DFT results

rigid-ion Morse (force field) run on magnesium zinc oxide Mg2ZnO3 (space group I4/mmm), under uniaxial strain of -0.8% in the [100] direction finished: lowest q = 0 optical phonon frequency ν_opt (minus sign if imaginary) = 169.4 cm⁻¹
MACE-MPA-0 (machine-learned potential) run on Ag2GeO2 (space group C2/c) finished: atomic volume = 16 Å³/atom
r2SCAN+D3(BJ) run on cadmium tin oxide CdSnO2 (space group P4mm) finished: lowest q = 0 optical phonon frequency ν_opt (minus sign if imaginary) = 115.6 cm⁻¹
PET-OMat-S (machine-learned potential) run on nickel palladium silicide NiPdSi (space group F-43m), lattice parameters set to PtPdSi values finished: lowest q = 0 optical phonon frequency ν_opt (minus sign if imaginary) = 159.8 cm⁻¹
PBE+D3(BJ) run on ordered VSe0.5Te1.5 (space group P-3m1) finished: net magnetic moment μ = 0.3 μB per atom
DFT (PBEsol) run on CdZnSSe (space group P3m1), +3.6% uniaxial strain along [0001] finished: lowest q = 0 optical phonon frequency ν_opt (minus sign if imaginary) = 48.95 cm⁻¹
DFT (PBE) run on Sc2ZnSi (space group P4/mmm) finished: atomic volume = 18 Å³/atom
DFT (PBE) run on calcium cadmium cobalt oxide CaCdCo4O8 (space group F-43m), +2% (001) biaxial strain finished: atomic volume = 11 Å³/atom
DFT (PBEsol) run on CsGeI2Br (space group Pmmm), -0.8% (001) biaxial strain finished: longest I–neighbour distance in the first coordination sphere = 2.994 Å, strain component in the direction normal to (001) = 0.521 %
DFT (PBE) run on silver oxide AgO (space group P4_2/mmc), +1.5% (001) biaxial strain finished: average DOS within approximately ±0.2 eV of the Fermi level = 0.442 states/eV per atom, average Fermi velocity = 3.617 10⁵ m/s, elastic strain energy = 2.138 meV per atom, average in-plane stress (tensile positive) = 1.540 GPa
DFT (PBEsol) run on AlV3O6 (space group Pm) finished: avg. 1NN shell distance (V site) = 1.963 Å
DFT (PBEsol) run on platinum nickel silicide PtNi3Si4 (space group Pm), -0.8% (001) biaxial strain finished: average DOS within approximately ±0.4 eV of the Fermi level = 0.280 states/eV per atom, elastic strain energy = 1.647 meV per atom, average in-plane stress (tensile positive) = -2.475 GPa
HSE06+D3(BJ) run on InAlSb2 (space group P-4m2), at 4 GPa finished: calculated Eg^dir = 1.841 eV
DFT (PBE) run on ZrTiTa2Ir4Si4 (space group Pm), -1% (001) biaxial strain finished: atomic volume = 15 Å³/atom
DFT (LDA) run on cesium copper aluminum chloride Cs2CuAlCl6 (space group P-3m1) finished: average electron effective mass = 0.44 m_0
PBE+D3(BJ) run on TiReSe4 (space group P-6m2) finished: average DOS within approximately ±0.2 eV of the Fermi level = 0.642 states/eV per atom, spin polarization P close to the Fermi level = 25.36 %, largest atomic spin magnetic moment = 0.410 μB
r2SCAN+rVV10 run on intermetallic IrCu (space group Cmmm) finished: average DOS within approximately ±0.2 eV of the Fermi level = 0.947 states/eV per atom, average Fermi velocity = 4.352 10⁵ m/s
PET-MAD-S 1.6 (machine-learned potential) run on yttrium palladium antimonide YPd2Sb2 (space group P4/nmm) finished: atomic volume = 22 Å³/atom
HSE06@PBE run on indium gallium aluminum oxide In2GaAlO6 (space group R3), -1.5% (0001) biaxial strain finished: calculated Eg^dir = 3.937 eV
DFT (PBE) run on ordered Ni3Ge0.5Si0.5 (space group P4/mmm), -1% (001) biaxial strain (remark: doubtful) finished: average DOS within approximately ±0.2 eV of the Fermi level = 0.485 states/eV per atom
DFT (r2SCAN) run on ordered Sc0.5In0.5N (space group R-3m) finished: lowest q = 0 optical phonon frequency ν_opt (minus sign if imaginary) = 136.4 cm⁻¹
DFT (PBE) run on SnGeSiO6 (space group P2) finished: average electron effective mass = 0.49 m_0
PBE+U run on sidorenkite (Na3MnCPO7), under uniaxial strain of -2% in the [001] direction finished: net magnetic moment μ = 0.4 μB per atom
DFT (LDA) run on SiSe2 (space group Ibam), under biaxial strain of +1.5% in the (100) plane, other dimensions fixed finished: elastic strain energy = 2.441 meV per atom, average in-plane stress (tensile positive) = 0.961 GPa